First-principles data

At the r2SCAN+U level, HgNi3O4 [R-3m] shows a magnetic moment of 0.0 Bohr magnetons per atom.
At the r2SCAN+U level, triclinic YCoB2O6 [P-1] shows a density of 4.69 g/cc and a signed distance to the hull of all other phases (positive above) of 57 meV/atom.
According to r2SCAN meta-GGA, monoclinic Nb2V3Sb4 [C2/m] has a density of 7.52 g/cc, a signed distance to the hull of all other phases (positive above) of 59 meV/atom, an E_coh of 4.37 eV/atom and an electronic DOS g(E_F) of 0.46 per eV per atom.
At the r2SCAN meta-GGA level, tetragonal Fe3Ge(112) surface [I4/mmm] shows a surface energy per unit area of 1.6 J m-2.
At the r2SCAN meta-GGA level, orthorhombic YMn2Co [Pnma] shows a magnetic moment of 0.0 Bohr magnetons per atom.
According to r2SCAN meta-GGA, orthorhombic MgHf2O5 [Cmcm] has a magnetic moment of 0.0 Bohr magnetons per atom.
At the r2SCAN+rVV10 level, monoclinic GeIrF8 [P2/c] shows a calculated band gap E_g of 0.8 eV.
At the r2SCAN meta-GGA level, triclinic Ba2La2NbAs5 [P-1] shows a density of 5.65 g/cc, a signed distance to the hull of all other phases (positive above) of 176 meV/atom and an E_coh of 4.51 eV/atom.